Within DFT-r2SCAN, silica (SiO₂) [P2₁3] is found to have an average net Bader charge per Si atom of 3.37 e and an average net Bader charge per O atom of -1.69 e.
Zn₃Pd₅ [Pbam] was studied in DFT-r2SCAN, where its ΔHf equals -0.51 eV/atom.
CdHCl [P2₁/c] was studied in DFT-r2SCAN, where its electron occupation of the 4d subshell per cadmium atom equals 10, its occupied Cd 4d band centre relative to the VBM equals -7.73 eV, its electron occupation of the 1s subshell per hydrogen atom equals 1.0, its occupied H 1s band centre relative to the VBM equals -5.53 eV, its electron occupation of the 3p subshell per chlorine atom equals 5.7 and its occupied Cl 3p band centre relative to the VBM equals -3.20 eV.
Within DFT-r2SCAN, Al₆CoSr [P4/mmm] is found to have an average interband ε₂ between 800 and 2500 nm of 32.
Within DFT-r2SCAN, AcGeIrO6 [P-31c] is found to have a separation of the two highest valence bands in the VBM spin channel of 0.39 eV.
W₂FrO₆ [I4₁/amd] was studied in r²SCAN+U, where its W–O nearest-neighbor distance equals 1.93 angstrom and its Fr–O nearest-neighbor distance equals 3.26 angstrom.
Al₁₁Sr₃ [Immm] was studied in DFT-r2SCAN, where its modulus of elasticity in shear equals 36.2 GPa, its Young's modulus equals 89.4 GPa, its Poisson's ratio ν equals 0.24, its density equals 3.05 g/cc, its K equals 56.4 GPa and its Ranganathan–Ostoja-Starzewski anisotropy index equals 0.13.
Within DFT-r2SCAN, La2SnO2Se3 [Pnma] is found to have an average net Bader charge per La atom of 2.07 e, an average net Bader charge per Sn atom of 1.30 e, an average net Bader charge per O atom of -1.35 e and an average net Bader charge per Se atom of -0.91 e.